Formula; System; Method; Remark; Reaction threshold energy from thermochemistry at 0 K [eV]
ion-pair production in the gas phase (e + WO2(OH) → WO2⁺ + OH⁻ + e); -; r²SCAN-D4//ωB97X-D3(BJ); not checked against measurements; 12.42
dissociative electron capture by SiH2=NH in the gas phase to give SiHNH⁻ and atomic hydrogen; parent molecule: silanimine; ωB97M-V//ωB97X-D3(BJ); not checked against measurements; 1.70
the gas-phase dissociative electron attachment e⁻ + CoCp(OH2) → Co(OH2)⁻ (as loosely held pieces) + Cp; -; B2GP-PLYP-D3(BJ)//ωB97X-D3(BJ); not checked against measurements; 2.58
the gas-phase dissociative ionization e⁻ + GeCl3(OSiMe3) → GeCl2(OSiMe3)⁺ + Cl + 2 e⁻; -; PBE0-D3(BJ)//ωB97X-D3(BJ); not checked against measurements; 11.59
gas-phase reaction e + InH → H⁺ + In + 2e; -; CCSD(T)//ωB97X-D3(BJ); not checked against measurements; 16.06
GeH + Cl⁺ + 2e⁻ channel in the electron ionization of gas-phase GeHCl; -; r²SCAN-D4//ωB97X-D3(BJ); not checked against measurements; 17.10
gas-phase dissociative electron attachment e⁻ + ReO2(NMe2) → ReO2 + NMe2⁻; -; r²SCAN-D4//ωB97X-D3(BJ); not checked against measurements; 3.94
gas-phase ion-pair formation e⁻ + GeCl2(NMe2)2 → GeCl2(NMe2)⁻ + NMe2⁺ + e⁻; -; ωB97M-V//ωB97X-D3(BJ); "not checked against measurements; a ground state's spin is unsure; the ion is taken intact, though it has a lower isomer"; 8.72